Task: estimate the PET-OMAD-S (machine-learned potential) result for the tetragonal NbSi2Ta2 (100) surface (P4/mbm) (d_slab = 10.0 Å).
Answer: surface energy γ 2.7 J/m²

Q: What does DFT (PBEsol) give for gold incorporated on the copper sublattice in cubic Co2CuNb (Fm-3m) (1/8 substitution)?
A: The energy of substitution is 0.2 eV.

Q: What does DFT (r2SCAN) give for the tetragonal HgP2 (001) surface (P4_32_12) (d_slab = 4.9 Å)?
A: The E_vac − E_VBM is 4.9 eV.

Task: estimate the DFT (PBEsol) result for a neutral Sn interstitial in Mg9InSn2 (P4/mmm) (24-atom cell, from the pure elements) (remark: doubtful).
Answer: formation energy 2.1 eV

Task: estimate the AM05 result for triclinic ordered ZnSn0.25Ge0.25Si0.5As2 (P1) (remark: doubtful: it includes the strain energy of another functional's geometry).
Answer: Zn2GeSiAs4–Zn2SnSiAs4 mixing energy (P1 endmembers as reference) 9.964 meV per atom

Task: estimate the DFT (r2SCAN) result for a (10-10)-oriented slab of CoPd (thickness ≈ 9 Å, indexed as {211} in the underlying cubic cell).
Answer: net spin moment 1.1 μ_B/atom

Task: estimate the hybrid DFT (HSE06) result for beta-tungsten (remark: doubtful: the average over energy may be far from the value at the Fermi level itself, and can even change the other way).
Answer: N(E) within ~0.4 eV of E_F 0.256 states/eV per atom

Task: estimate the DFT (PBEsol) result for the tetragonal ordered Hg0.6Zn0.4Te (100) surface (I-4m2) (d_slab = 6.7 Å).
Answer: surface energy γ 0.3 J/m²